Computed values

Within DFT (LDA), NiSi2P3 (#44) (uniaxial strain ∥ [100]: +1%) is found to have an average volume per atom of 17 Å³/atom.
HgLi2Se (#225) was studied in vdW-DF, where its shear modulus (VRH average) equals 12.85 GPa, its aggregate Young's modulus Y (VRH) equals 35.23 GPa, its elastic tensor component C11 equals 104.3 GPa, its elastic tensor component C12 equals 16.13 GPa, its elastic tensor component C44 equals 3.70 GPa and its νH equals 0.371.
NaCuHgGeSSe3 (P1) (on the lattice of NaCuHgSnSSe3) was studied in DFT-HSE06, where its calculated VBM–CBM gap equals 0.9 eV.
magnesium orthosilicate (#36) ((001) in-plane biaxial strain of +2.4%) was studied in rigid-ion Morse (force field), where its strain energy equals 9.746 meV atom⁻¹ and its average in-plane stress (tensile positive) equals 6.634 GPa.